* bond-breaking step CH₃CH₂I* → C₂H₅* + iodine adatom on ruthenium (0001) with a preadsorbed CH₂CHCH₂ density of 2.9 nm⁻², cell cross-section 1.02 nm^2: rev-vdW-DF2 (remark: not checked against measurements) reaction energy with each species adsorbed separately -1.61 eV
* amorphous Si₂N₂O surface with 1.7 NH₂/nm², 3.4 OH/nm² and 3.4 NH/nm², etch step (*NH)2(*O)Si(OH) + HF(g) + NH3(g) → (*NH)(*O)SiF(OH) + *NH2 + NH3(g) (HF breaking the Si-N back bond, with NH3 as the proton's relay), cleavage of the 1.73 Å bond of the Si initially coordinated by O at 1.62 and 1.66 Å and N at 1.70 and 1.73 Å, cell area 1.18 nm²: transition-state theory on rev-vdW-DF2//r²SCAN+rVV10 (remark: r2SCAN+rVV10 missed its lab check on barriers; a higher saddle may lie on the way; a proton is already shared or passed in the adsorbed state; its edge-sharing tetrahedra may be unusually reactive; one patch of a glass that a learned potential made; one site of one small amorphous model; the surface is metastable, as it has a lower form) log10(k/s⁻¹) for barrier crossing from the adsorbed state at 25 °C -7.8, log10(k/s⁻¹) for barrier crossing from the adsorbed state at 250 °C 1.1, log10(k/s⁻¹) for barrier crossing from the adsorbed state at 600 °C 5.9